First-principles data

We ran HSE on a peroxide-type STH defect (q = +2) in a-InGaZnO₄ (on atoms within a few Å of an O site at the top of the valence band, originally bonded to Zn at 1.97 Å, Ga at 1.99 Å, In at 2.13 Å, Zn at 2.16 Å) (remark: a learned potential made the glass; not checked against measurements, and a related check on crystals missed; a single hole may be bound too weakly; one site in one model) and found that its correlation energy U is -1.18 eV.

When near-interfacial interstitial H in a stack of nitrided SiO₂ on the polar faces of 4H-SiC (Si-face 4H-SiC(0001) with nitrided SiO₂, in the amorphous SiO₂ 1.9 Å from interface 1, coordinated to 1 N at charge +1 and 1 Si at charge -1) is calculated with TASK (remark: one site in one model; the same calculation in HSE06 missed its lab check), the effective correlation energy U_eff at charge state 0 is -3.03 eV.

We ran DD-PBE0 on N on O's site in amorphous In-Zn oxide (In:Zn = 1:2) (at an O site originally bonded to Zn at 1.95 Å, Zn at 2.03 Å, In at 2.12 Å, In at 2.51 Å) (remark: a learned potential made the glass; not checked against measurements, and a related check on crystals missed; a single hole may be bound too weakly; one site in one model; includes a lasting rearrangement of the glass) and found that its correlation energy U is 0.16 eV.

When a-InGaZnO (In:Ga:Zn = 3:2:1) with one O atom replaced by N (where the removed O had bonds to Ga (1.91 Å), In (2.17 and 2.21 Å) and Zn (2.24 Å)) is calculated with r²SCAN (remark: a learned potential made the glass; not checked against measurements, and a related check on crystals missed; a single hole may be bound too weakly; one site in one model), the correlation energy U is 0.43 eV.

We ran DD-PBE0 on interstitial O in amorphous In-Ga-Zn-O with an In:Ga:Zn atomic ratio of 10:1:1 (site of a peroxide dumbbell at defect charge 0, one O lying 2.00 Å from Zn and 2.14 Å from In, its partner 2.17 and 2.41 Å from two In atoms) (remark: a learned potential made the glass; not checked against measurements, and a related check on crystals missed; a single hole may be bound too weakly; one site in one model; a lower form of another sort isn't counted) and found that its correlation energy U is -0.73 eV.

We ran HISS on H_i near the amorphous SiO₂/amorphous InGaZnO₄ interface, model 2 (depth of 4.0 Å in amorphous SiO₂ from interface 2, 1 O neighbor(s) in charge state +1, 1 Si neighbor(s) in charge state -1) (remark: one site in one model; its depth differs with its charge; the same calculation in HSE06 missed its lab check) and found that its effective correlation energy U_eff at charge state 0 is -3.03 eV.

When an interstitial O2 molecule in amorphous Ga-Zn oxide (Ga:Zn = 1:1) (at a site beside a void where it rests at charge 0 as a triplet O2 molecule, with O bonded to Zn at 2.46 Å, and O bonded to no metal) is calculated with HSE06 (relaxed in HSE06) (remark: a learned potential made the glass; not checked against measurements, and a related check on crystals missed; one site in one model), the correlation energy U is -0.30 eV.